DFT results

The reaction MoF6 → MoF5* + F* (with one of the surface's O pulled off it and onto the Mo in the product's settled form) on amorphous HfO2 with 6.7 OH/nm² (lateral cell area: 1.19 nm²) was studied in r²SCAN+rVV10 (remark: one patch of a glass that a learned potential made; other bonds change too), where its dTS(Mo–O) of the bond formed in the reaction equals 1.75 Å, its dTS(F–Hf) of the bond formed in the reaction equals 3.12 Å, its dTS(Mo–F) of the bond cleaved in the reaction equals 2.14 Å, its lower bound on the imaginary frequency along the reaction coordinate at the transition state equals 54 cm-1 and its ZPE correction to ETS (reference: separated reactants) equals 0.04 eV.

Within r²SCAN+rVV10, 3.12 cat.% Y + 3.12 cat.% Ga co-doped tetragonal Hf0.5Zr0.5O2 (P42/nmc) with compensating O vacancies on 1.56% of O sites (fully relaxed Hf15Zr15YGaO63 supercell, one special quasi-random structure) is found to have a cell volume normalized per cation site of 33.40 Å³.

gaseous Zr(OH)2⁻ (anion of: dihydroxozirconium) was studied in ωB97M-V//ωB97X-D3(BJ), where its multiplicity of the most stable spin state equals 2.

the aqueous cleavage of the Si-N bond of Si(NH2)2-NH in the ring Si(NH2)2NH(SiH2NH)2 (a cluster model of silicon nitride) by F⁻ (extra explicit waters: 3, etchant: 1 M, mechanism: associative) was studied in ωB97M-V/SMD//B3LYP-D4 (remark: this method missed its lab check; ωB97M-V's Si-N barriers are far below those from measured etch rates), where its gas-phase ΔEel part of the activation Gibbs energy at 25 °C equals -17.9 kJ/mol, its continuum solvation component of the Gibbs free energy barrier at 25 °C equals 15.9 kJ/mol, its ZPE contribution to ΔG‡ at 25 °C equals 15.4 kJ/mol, its thermal enthalpy component of the free energy barrier at 25 °C equals -7.4 kJ/mol and its entropy correction (-TΔS) to the Gibbs activation energy at 25 °C equals 72.5 kJ/mol.

A Sn–Li defect pair (Sn_In–Li_Zn) in monoclinic GaInO4Zn in P2/m, monoclinic (ordered cation distribution, stable (not metastable) configuration for each charge state) was studied in DFT (r2SCAN) (remark: not checked against measurements), where its lowest principal elastic dipole moment at charge 0 (positive sign: defect expands the lattice) equals -5.3 eV, its P2 (q = 0), elastic dipole tensor eigenvalue with P1 ≤ P2 ≤ P3 (positive for expansion) equals -4.8 eV and its largest principal value of the elastic dipole tensor in charge state 0 (positive for lattice expansion) equals -3.8 eV.

Pd at an interstitial site in wurtzite AlN in P63mc, hexagonal (at the global minimum of its migration energy profile) was studied in hybrid DFT (HSE06) (remark: not checked against measurements), where its lowest principal elastic dipole moment at charge 0 (positive sign: defect expands the lattice) equals 20.0 eV, its P2 (q = 0), elastic dipole tensor eigenvalue with P1 ≤ P2 ≤ P3 (positive for expansion) equals 21.3 eV and its largest principal value of the elastic dipole tensor in charge state 0 (positive for lattice expansion) equals 25.7 eV.

Tetraisopropoxohafnium adsorbed on amorphous SiO2 with 4.1 OH/nm² (lateral cell area: 1.45 nm²) was studied in transition-state theory on optB88-vdW//r²SCAN+rVV10 (remark: not checked against measurements; one patch of a glass that a learned potential made; the slab has a lower form), where its kB T² d ln k_des/dT for molecular desorption at 250 °C equals 1.86 eV, its log10 of the first-order rate constant for molecular desorption in s⁻¹ at 150 °C equals -0.9, its log10 of the first-order rate constant for molecular desorption in s⁻¹ at 250 °C equals 3.3, its log10 of the first-order rate constant for molecular desorption in s⁻¹ at 350 °C equals 6.2 and its log10 of the first-order rate constant for molecular desorption in s⁻¹ at 450 °C equals 8.2.

Within DFT (r2SCAN), substitutional Cl on the O site in amorphous Ga-Zn-O (Ga:Zn = 1:1) (where the host O had bonds of 1.79 Å to Ga and 1.90 and 1.95 Å to Zn, Fermi level at the bottom of the conduction band, with respect to 1/2 Cl2 and 1/2 O2) (remark: a learned potential made the glass; not checked against measurements; one site in one model; the ion has left its site, so it's more like an interstitial near a neutral vacancy) is found to have a charged-state formation energy (q = -1) of 1.80 eV.

A S substitutional in cubic Cu in Fm-3m, cubic was studied in RPBE (remark: the same calculation in PBEsol missed its lab check), where its V_rel equals 4.0 Å³, its dE_f/dε for biaxial strain in the (111) plane, tension positive equals -41 meV/% and its ∂E_form/∂ε for [100] uniaxial loading with free lateral relaxation, tensile strain positive equals -6 meV/%.

An O atom (bonded to 3 Ga at 1.86 to 2.02 Å) in amorphous Ga2O3 (sample 4, generated by quenching, no defect introduced) was studied in HSE06 on r²SCAN geometries (remark: such values missed their lab check; a learned potential made the glass), where its C_Q(¹⁷O) equals 6.03 MHz.

Within r²SCAN+rVV10, a free-standing (100) slab of tetragonal (P42/nmc) ZrO2 with 8 cation layers (1 oxygen per 37 Å² of each face exchanged for 2 fluorine apiece, indices for lattice parameters 3.6, 3.6 and 5.2 Å) (remark: not checked against measurements; it may have no barrier to the lower form; only metastable) is found to have a surface stress σs parallel to the 5.20 Å side of the cell (+ tensile, − compressive) of -0.89 N/m, a τ⊥ (surface stress normal to the 5.20 Å cell edge, tension positive) of 2.11 N/m and a magnitude of the surface shear stress along the 5.20 Å cell edge of 0.70 N/m.

Within HSE06-D3//r²SCAN+rVV10, AlCl3 adsorbed on amorphous Si3N4 with 4.3 NH2 and 4.3 NH per nm² (coverage 0.86 per nm², intact) (remark: not checked against measurements; one small patch, and a learned potential made the glass; counts from the monomer, though the vapour can be largely dimers; the surface is metastable, as it has a lower form) is found to have an adsorption energy (negative if bound) of -2.73 eV.